DFT results

ωB97M-V/SMD//B3LYP-D4 predicts that the aqueous cleavage of the Sn-O bond of Sn(OH)3-OIn(OH)2(H2O) (a cluster model of an oxide of In, Ga, Zn or Sn, such as IGZO or ITO) by H2O2 (keeping its O-O bond) (3 further explicit waters, etchant at 1 mol/L, a path on which the metal first binds the new group) (remark: this method missed its lab check; in ωB97M-V/SMD it lies below a neighboring minimum, so is no barrier from that side; includes the metal's uptake of water; the metal may hold too few waters; forms with a further bridge, which can be much lower, were left out) has a Gibbs free energy of the second transition state (H transfer) relative to the separated reactants at 25 °C of -88.9 kJ/mol. r2SCAN+rVV10 gives Lu/Ta co-substituted Pca2₁ Hf0.5Zr0.5O2 (Lu on 12.5% of cation sites, Ta on 12.5% of cation sites) (0 GPa, Hf12Zr12Lu4Ta4O64 quasirandom supercell, single configuration) a mean Born dynamical charge of Lu of 3.91 e, a mean Born dynamical charge of Hf of 5.26 e, a mean Born dynamical charge of Zr of 5.35 e, a mean Born dynamical charge of Ta of 6.26 e and a mean Born dynamical charge of O of -2.63 e. scalar-relativistic r2SCAN gives the Mn–Zn pair (neutral atoms, isolated) (collision: head-on, energy: CM frame, electronic state: lowest found) (remark: not checked against measurements) a minimum approach distance at an energy of 1 eV of 2.072 Å, a minimum approach distance at an energy of 3 eV of 1.811 Å, a minimum approach distance at an energy of 10 eV of 1.520 Å, a minimum approach distance at an energy of 30 eV of 1.250 Å, a minimum approach distance at an energy of 100 eV of 0.973 Å and a minimum approach distance at an energy of 300 eV of 0.739 Å. rev-vdW-DF2//r2SCAN+rVV10 predicts that the reaction O-SiH(NMe2)2* → O-SiH(NMeCH2)* + HNMe2 (hydrogen transfer between ligands; following O-H* + SiH(NMe2)3 → O-SiH(NMe2)2* + HNMe2; the grafted Si is bonded to one O of the surface) on α-cristobalite SiO2(101) terminated by 4.9 non-geminal single silanol groups per nm² (A = 1.63 nm² per surface cell) (remark: not checked against measurements; a lower path may exist; other bonds change too) has a reverse barrier height with respect to the products in their adsorbed state of 1.13 eV. scalar-relativistic r2SCAN predicts that an isolated pair of neutral Rb and Pd atoms (lowest electronic state found, the interaction energy over the bare nuclei's repulsion) (remark: not checked against measurements) has an interatomic screening function at 0.3 Å separation of 0.125, an interatomic screening function at 0.35 Å separation of 0.0990, an interatomic screening function at 0.4 Å separation of 0.0804, an interatomic screening function at 0.45 Å separation of 0.0637, an interatomic screening function at 0.5 Å separation of 0.0508 and an interatomic screening function at 0.6 Å separation of 0.0342. r2SCAN+rVV10//rev-vdW-DF2 predicts that the reaction Cu(hfac)(vtms)(g) + 3 Al(CH3)3(g) → CuAl2(s) + Al(hfac)(CH3)2(g) + vtms(g) + 7/3 CH3CCH(g) + 35/6 H2(g) (hfac: hexafluoroacetylacetonate, vtms: vinyltrimethylsilane, SiC5H12) (remark: this method missed its lab check, putting depositions too far uphill) has an electronic contribution to the reaction energy of 4.78 eV, a free energy change of the reaction at 200 °C, 1 bar of each gas of 0.64 eV, a free energy change of the reaction at 300 °C, 1 bar of each gas of -0.02 eV and a free energy change of the reaction at 400 °C, 1 bar of each gas of -0.69 eV. RPA+rSE@PBEsol//r2SCAN+rVV10 gives NH3 on an aminated monoclinic HfO2(001) slab with 3.8 bridging NH2 and 3.8 bridging OH per nm² (adsorbed without dissociation, 0.95/nm²) (remark: not checked against measurements; the surface is metastable, as it has a lower form) an E_slab+ads − E_slab − E_ads,free of -0.97 eV. r2SCAN+rVV10 predicts that NaCl-type AlN with 16.7% Ca and 16.7% Hf substitution on the cation sublattice (0 GPa, Al32Ca8Hf8N48 quasirandom supercell, single configuration) has an average volume per cation of 20.24 Å^3. ωB97M-V//ωB97X-D3(BJ) gives gaseous W(C6H6)(CO)2 (name: (benzene)dicarbonyltungsten) a multiplicity of the electronic ground state of 1. harmonic transition-state theory on r2SCAN+rVV10//rev-vdW-DF2 gives the reaction Ti(CH3)Cl2* → TiCl2* + CH3* on Al-terminated γ-TiAl(110) (remark: the same calculation in rev-vdW-DF2 missed its lab check on barriers; the energy of spin polarization is rev-vdW-DF2's; the saddle has no imaginary mode on a rigid slab; the saddle is mainly another motion than the bond's breaking; the slab's lower magnetic state isn't used) a base-10 logarithm of the forward reaction rate constant in s⁻¹ at 200 °C of 5.4, a base-10 logarithm of the forward reaction rate constant in s⁻¹ at 300 °C of 6.7, a base-10 logarithm of the forward reaction rate constant in s⁻¹ at 400 °C of 7.7 and a log₁₀(k_−1/s⁻¹), reverse step, per site with θ = 1 for each reacting adsorbate, T = 300 °C of 8.5. PBEsol predicts that a lone Cu adatom on an Sb-doped Cu(111) surface (1/4 of top-layer sites substituted) (remark: the same calculation in r2SCAN+rVV10 missed its lab check on metal adatoms; the added element's arrangement is assumed) has an adsorption energy relative to the free atom (negative = bound) of -2.762 eV. DD-r2SCAN predicts that the complex formed by an O self-interstitial and Al on the Ga site in monoclinic Ga2O3 (ground-state structure at each charge state q) (remark: not checked against measurements) has a (+1/0) defect level above the top of the valence band of 2.10 eV, a rate of change with pressure of E_T − E_V for the (+1/0) level of -7 meV/GPa and a pressure coefficient of E_C − ε(+1/0) of 52 meV/GPa. ωB97M-V//ωB97X-D3(BJ) predicts that the gas-phase dissociation HNSi → NH + Si (parent molecule: iminosilylene) (remark: not checked against measurements) has a dissociation energy at 0 K of 6.60 eV. HSE06 (partly with r2SCAN force constants) + T-matrix and Boltzmann transport predicts that Mo on Al's site in wurtzite AlN (P63mc) (charge +3, no free-carrier scattering, 1e20 defects/cm³, averaged over directions) (remark: the same calculation in r2SCAN missed its lab check on dopants that give free carriers; the defect's scattering is probably a little low; from a small supercell, whose images affect the defect strongly) has a lattice thermal conductivity κ_L at 300 K for a boundary mean free path of 20 nm of 24.2 W/m-K, a lattice thermal conductivity κ_L at 300 K for a boundary mean free path of 100 nm of 43.7 W/m-K and a lattice thermal conductivity κ_L at 300 K for a boundary mean free path of 1000 nm of 69.4 W/m-K. r2SCAN predicts that an In atom (neighbours O at 2.08, 2.08, 2.15 and 2.20 Å; H at 1.82 Å; nearest metal In at 3.17 Å; 1.82 Å from the defect) at interstitial H (charge -1; as H on metal; nearest metals In at 1.8 Å, Ga at 2.7 Å, Zn at 2.9 Å, Ga at 2.9 Å and In at 2.9 Å) in amorphous InGaZnO4 (cooled at 3 K/ps) (remark: not checked against measurements; a learned potential made the glass; usually not the lowest form at this charge; includes a lasting rearrangement of the glass; without the cell's charged background, about 0.2 eV higher per unit of positive charge; with the core hole its sign may differ) has an initial-state indium 1s core-electron binding energy minus its mean value in the film without defects of -0.11 eV and an initial-state contribution to the In 1s binding energy shift, referenced to the same atom with no defect present of -0.13 eV. r2SCAN predicts that an O atom (bonded to 3 In and 1 Ga; 3.79 Å from the defect) at an O vacancy (charge +2; the missing O was bonded to 2 In and 2 Ga; nearest metals Ga at 2.2 Å, In at 2.3 Å, In at 2.5 Å, Ga at 2.8 Å and Zn at 3.3 Å) in non-crystalline In–Ga–Zn oxide with [In]:[Ga]:[Zn] = 4:1:1 (remark: not checked against measurements; a learned potential made the glass; includes a lasting rearrangement of the glass; without the cell's charged background, about 0.2 eV higher per unit of positive charge; with the core hole its sign may differ) has an initial-state oxygen 1s core-electron binding energy minus its mean value in the film without defects of 0.55 eV and an initial-state contribution to the O 1s binding energy shift, referenced to the same atom with no defect present of 0.25 eV. rev-vdW-DF2 gives the reaction cyclo[CCCHCHCHCH]* → CCHCHCHCHC* on Ru(10-15) a breaking C–C bond length in the transition state of 1.91 Å, a transition-state imaginary-mode wavenumber with immobile slab atoms, sign dropped of 452 cm⁻¹, a net atomic Bader charges summed over the adsorbate in the transition state of -0.99 e and a change in forward activation energy on including zero-point energy of -0.09 eV. HSE06 (relaxed in HSE06) predicts that a single N-for-O substitution in an amorphous oxide with cation composition In:Ga:Zn = 3:1:1 (in place of an O atom that had three In nearest neighbors at 2.09, 2.12 and 2.15 Å) (remark: a learned potential made the glass; not checked against measurements, and a related check on crystals missed; one site in one model) has an effective electron correlation energy (U) of 0.66 eV. RPBE on r2SCAN geometries predicts that Ni in solid solution in MoSi2 (I4/mmm) (element-rich limits at μ_i = μ_i(pure element) or where a vacancy formation energy reaches zero, other compounds neglected) (remark: not checked against measurements; may not be converged with the cell's size; this route is in doubt) has an equilibrium E_a for interstitial diffusion from the ground-state site, Mo-rich of 4.38 eV and an equilibrium E_a for interstitial diffusion from the ground-state site, Si-rich of 4.46 eV. HSE06 ΔSCF predicts that an O atom (bonded to 2 Si at 1.60 to 1.64 Å with an angle of 152°; 3.3 Å from the defect's centre; 1.0 Å into the amorphous SiO2 from the Si/SiO2 interface at the channel's upper face) at a Si dangling bond (backed by three Si) (charge 0; spin moment 1 μB; 0.7 Å into the Si from the Si/SiO2 interface at the channel's upper face) in a stack of Al-doped HfO2/SiO2 on Si(001) (remark: atoms' shifts narrowly missed their lab check; one small model of the interface; the mean of any spin-split line) has an O 1s binding energy shift with respect to the same atom without the defect of -0.03 eV. PBEsol on r2SCAN+rVV10 geometries predicts that lanthanum substituting for aluminum at the 180-degree domain wall on (21-30) in wurtzite AlN (IDB*, kink density 1 per 2.5 cells, wall displacement via kink migration, charge 0, wall coverage one defect per 82 Å²) (remark: not checked against measurements) has a barrier to the wall stepping through the defect in the more favourable direction of 0.662 eV, a barrier to the wall stepping through the defect in the less favorable direction of 0.726 eV, an overall migration barrier of the domain wall past the defect in the easier direction of 1.105 eV, an overall migration barrier of the domain wall past the defect in the harder direction of 1.133 eV and a barrier to domain-wall motion in the defect-free reference, same wall area of 0.940 eV. rev-vdW-DF2 predicts that the surface step WF* + H* → W* + HF* over Si-terminated WSi2(112) (tetragonal phase) (remark: a much lower path may exist) has a stretched W-F bond length in the TS geometry (bond breaking) of 3.25 Å, a length of the forming F-H bond in the transition state of 1.22 Å, a transition-state imaginary-mode wavenumber with immobile slab atoms, sign dropped of 1105 cm⁻¹, a net atomic Bader charges summed over the adsorbate in the transition state of -0.51 e and a change in forward activation energy on including zero-point energy of -0.11 eV. LAK + Boltzmann transport with a constant mean free path gives LiMo6S8 (R-3) (structure optimized with r2SCAN) (remark: the same calculation in r2SCAN missed its lab check) an ordinary R_H (B ∥ a, B → 0, 295 K) of 1.17 ×10⁻¹⁰ m³/C, a low-field ordinary R_H (295 K, H ∥ c) of 0.788 ×10⁻¹⁰ m³/C and an orientation-averaged normal Hall coefficient at 295 K (low field, negative for n-type conduction) of 1.04 ×10⁻¹⁰ m³/C. r2SCAN+rVV10 gives polar orthorhombic (Pca21) ZrO2 with Al on 6.25% of the cation sites and compensating vacancies on 1.56% of the O sites ((001) film at -3% biaxial strain, one quasi-random Zr30Al2O63 cell) (remark: not checked against measurements) an average clamped static dielectric constant of 25.3, a clamped out-of-plane dielectric constant of the film (static) of 32.1, an average high-frequency dielectric constant ε_∞ of 4.97, a static dielectric constant along the long a axis at fixed strain of 19.9, an ε_22^S (static) of 23.8 and a static dielectric constant along the polar c axis at fixed strain of 32.1.